With PBEsol on HSE06 geometries, we obtain for the (N_O + Ag_Zn) complex in B4 zinc oxide (charge +2, spin 1, about Cs symmetry, nucleus: O with 4 Zn at 1.90 to 2.01 Å, 2.86 Å from the atom with the most spin, mean of 2 alike) an a_iso(¹⁷O) of -4.25 MHz, an anisotropic ¹⁷O hyperfine coupling constant b (A∥ = a + 2b) of -1.82 MHz, a ¹⁷O NQCC of -1.44 MHz and a local spin population from Voronoi analysis of 0.025 electrons.